SnSi4C2Ge3 [#8], neutral C(i), 30-atom supercell, elemental reference states by optPBE-vdW (remark: doubtful: it includes the strain energy of another functional's geometry) => defect formation energy 1.1 eV
Ti5Ru6Sb [#71], neutral Vac(Ti) (site 3 of 3), 24-atom supercell, elemental reference states by r2SCAN => defect formation energy 3.9 eV
IrCo14Pt [#123], neutral Vac(Co) (site 1 of 5), 32-atom supercell, elemental reference states by PBEsol => defect formation energy 2.0 eV
SrCa2Zn2Si2 [#166], neutral Vac(Zn), 28-atom supercell, elemental reference states by r2SCAN+SOC (remark: doubtful: it includes the strain energy of another functional's geometry) => defect formation energy 1.6 eV
Ti5Ga2C3 [#166], neutral Ti(Ga), 40-atom supercell, elemental reference states by SOGGA (remark: doubtful: it includes the strain energy of another functional's geometry) => defect formation energy 1.6 eV
Zr8ZnN4 [#2], neutral Vac(N), 26-atom supercell, elemental reference states by MS-B86bl (remark: doubtful: it includes the strain energy of another functional's geometry) => defect formation energy 3.7 eV
PtPd5 [#12], neutral Vac(Pd) (site 3 of 3), in the platinum-rich limit, using a cell of 36 atoms by PBEsol => defect formation energy 1.5 eV
SnGe5Si8 [#8], neutral Sn(Ge) (next to 1 Ge, 1 Si and 2 Sn), 28-atom supercell, elemental reference states by WC (remark: doubtful: it includes the strain energy of another functional's geometry) => defect formation energy 0.5 eV
lithium nitridovanadate (Li7VN4) [#137], neutral Va(V), 48-atom supercell, elemental reference states by PBEsol => defect formation energy 12.4 eV
BaTiF5 [#15], neutral Vac(F) (site 2 of 3), 42-atom supercell, elemental reference states by r2SCAN+D3(BJ) => defect formation energy 6.3 eV
Ti4GaAlN2 [#187], neutral Vac(Ti) (site 1 of 2), 32-atom supercell, elemental reference states by HSE06 (remark: doubtful: it includes the strain energy of another functional's geometry) => defect formation energy 3.5 eV
ordered AlP0.875As0.125 [#6], neutral H(i), 32-atom supercell, elemental reference states by vdW-DF2 (remark: doubtful: it includes the strain energy of another functional's geometry) => defect formation energy 2.4 eV